{"formula": "zinc-blende Ge0.5Si0.5", "sg": "F-43m", "case": "point defect Sr_Si, ordered approximant, uncharged defect, strontium relaxed out of the substitutional site, much like a close vacancy–interstitial pair", "xc": "r2SCAN", "remark": "rough, as its electronic state depends on the k-points; rough, as an atom is too loosely held to be harmonic; sensitive to a small gap between the defect's levels", "on-site force constant of Sr (softest direction) [eV/Å²]": 3.4, "on-site force constant of Sr (intermediate direction) [eV/Å²]": 6.0, "on-site force constant of Sr (stiffest direction) [eV/Å²]": 10.7}
{"formula": "β-trisilicon tetranitride", "sg": "P63/m", "case": "B_Si-Mg_Si associate, charge -2, spin 1/2, about Cs symmetry, nucleus: Si with 4 N at 1.72 to 1.74 Å, 1.74 Å from the atom with the most spin", "xc": "PBEsol on HSE06 geometries", "remark": "the isotropic part lacks core polarization", "isotropic ²⁹Si hyperfine coupling a [MHz]": 24.1, "axial ²⁹Si hyperfine coupling b (A∥ = a + 2b) [MHz]": -0.99}
{"formula": "HfN (hafnium(III) nitride)", "sg": "Fm-3m", "case": "vacancy-mediated migration of rhodium, substituting for Hf, as a complex with a vacant Hf site", "xc": "r2SCAN", "remark": "not checked against measurements; activation energies built on it missed their lab check", "migration barrier (in all three dimensions) [eV]": 2.77, "top of the highest hop in which the guest moves (above the lowest guest-vacancy pair) [eV]": 0.85}
{"formula": "amorphous indium gallium oxide with an atomic In:Ga ratio of 1:1", "case": "Ga atom (bonded to 4 O; to 5 O without the defect; 2.53 Å from the defect) at an O vacancy with one H 4.3 Å away (charge -1; as H on metal; the missing O was bonded to 1 In and 2 Ga; the metals nearest to the vacant site are Ga at 1.6 Å, Ga at 1.7 Å, In at 1.8 Å, Ga at 2.7 Å and Ga at 4.2 Å)", "xc": "r2SCAN", "remark": "not checked against measurements; a learned potential made the glass; metals trap two of the electrons, and in HSE06 such forms are almost never as stable as charge +1; without the cell's charged background, about 0.2 eV higher per unit of positive charge; with the core hole its sign may differ", "initial-state Ga 1s binding-energy shift (relative to its element's mean in the defect-free film) [eV]": 0.14, "initial-state Ga 1s binding-energy shift (relative to the same atom without the defect) [eV]": 0.04}
{"formula": "the aqueous cleavage of the Si-O bond of Si(OH)3-OSi(CH3)3 (a cluster model of a silylated oxide or low-k film) by H3PO4", "case": "3 further explicit waters, etchant at 1 mol/L, associative path", "xc": "r²SCAN-D4/SMD//B3LYP-D4", "remark": "this method missed its lab check", "Gibbs energy of the fourth transition state relative to the separated reactants (H transfer, 25 °C) [kJ/mol]": 66.8, "Gibbs energy of the fourth intermediate relative to the separated reactants (adduct, 25 °C) [kJ/mol]": 69.4, "Gibbs energy of the product complex relative to the separated reactants (25 °C) [kJ/mol]": 19.8}
{"formula": "gas-phase ion-pair formation e⁻ + WO2(OtBu)2 → WO(OtBu)2⁺ + O⁻ + e⁻", "xc": "B2GP-PLYP-D3(BJ)//ωB97X-D3(BJ)", "remark": "not checked against measurements", "thermochemical threshold energy at 0 K [eV]": 12.45}
{"formula": "rutile GeO2", "sg": "P42/mnm", "case": "Ir on Ge's site, charge -1, atom: O with 2 Ge at 1.84 to 1.85 Å and 1 Ir at 2.01 Å, 2.0 Å from the defect", "xc": "PBEsol ΔSCF on r²SCAN geometries", "remark": "such values missed their lab check", "core-level O 1s binding-energy shift (relative to the perfect crystal) [eV]": -0.58}
{"formula": "GaN (gallium mononitride)", "case": "Ca_Ga-Sc_Ga associate, charge 0, spin 1/2, about C1 symmetry, nucleus: Sc with 4 N at 2.01 to 2.08 Å, part of the defect, 4.9 Å from the atom with the most spin", "xc": "DD-PBE0 on HSE06 geometries", "remark": "not checked against measurements", "quadrupole coupling eQVzz/h of ⁴⁵Sc [MHz]": 8.94}
{"formula": "amorphous In-Ga-Zn-O (In:Ga:Zn = 1:3:6)", "case": "O atom (bonded to 2 Ga and 1 Zn; 2.90 Å from the defect) at an O vacancy holding one H (charge -1; as H on metal; the missing O was bonded to 1 Ga and 3 Zn; nearest metals Zn at 1.5 Å, Ga at 1.7 Å, Zn at 2.0 Å, Zn at 2.3 Å and Ga at 3.4 Å)", "xc": "HSE06 on r²SCAN geometries", "remark": "such values missed their lab check; a learned potential made the glass; metals trap two of the electrons, and in HSE06 such forms are almost never as stable as charge +1", "quadrupole coupling C_Q of ¹⁷O [MHz]": 6.11}
{"formula": "polar orthorhombic (Pca21) HfO2 with Sc on 6.25% of the cation sites and H on 3.12% of the anion sites", "case": "stress-free, one quasi-random Hf30Sc2O62H2 cell, single domain, axis 1 the long one and 3 along the polarization as counted from fluorite", "xc": "LDA", "remark": "not checked against measurements", "elastic constant C44 [GPa]": 91, "elastic constant C55 [GPa]": 98, "elastic constant C66 [GPa]": 136}
{"formula": "anatase titanium(IV) oxide", "case": "point defect Co_Ti, charge -1, spin 2, about Cs symmetry, nucleus: Co with 6 O at 1.88 to 2.09 Å, part of the defect and with the most spin", "xc": "r²SCAN on HSE06 geometries", "remark": "not checked against measurements", "quadrupole coupling eQVzz/h of ⁵⁹Co [MHz]": 180}
{"formula": "Zn_Sc substitution at the Σ5 (310)[001] STGB in Cu3Au-type Al3Sc", "case": "solute coverage 0.95 atoms/nm²", "xc": "r²SCAN + Landauer transport", "remark": "this method missed its lab check on pure metals' clean boundaries; may not be converged", "specific resistance added to the clean boundary's [fΩ m²]": -0.030, "specific resistance [fΩ m²]": 1.76, "mean electron reflection probability [%]": 50.5, "Landauer conductance per area [×10¹⁵ S/m²]": 0.2865}